| crystal | case | functional | remark | Arrhenius activation energy of molecular desorption at 250 °C [eV] | log10 of the first-order rate constant for molecular desorption in s⁻¹ at 150 °C | log10 of the first-order rate constant for molecular desorption in s⁻¹ at 250 °C | log10 of the first-order rate constant for molecular desorption in s⁻¹ at 350 °C |
|---|---|---|---|---|---|---|---|
| amorphous HfO2 with 6.7 OH per 100 Å² of surface | HfCl4 adsorbed on a full inhibitor layer of FC6H4NH2 (bound by FC6H4NH2 + OH* → C6H5NF* + H2O; 3.3 per nm²), less one molecule per cell,, 1.19 nm² of surface per supercell | transition-state theory on optB88-vdW//r2SCAN+rVV10 | not checked against measurements; one patch of a glass that a learned potential made; with estimated vibrations | 2.52 | -11.9 | -6.1 | -2.3 |
| amorphous SiO2 with 4.1 OH per 100 Å² of surface | tricarbonyl(trimethylenemethane)ruthenium adsorbed on a full inhibitor layer of phenol (bound by phenol + OH* → C6H5O* + H2O; 4.1 per nm²), less one molecule per cell,, 1.45 nm² of surface per supercell | transition-state theory on HSE06-D3(BJ)//r2SCAN+rVV10 | not checked against measurements; one patch of a glass that a learned potential made; the slab has a lower form; with estimated vibrations | 0.56 | 10.9 | 12.2 | 13.0 |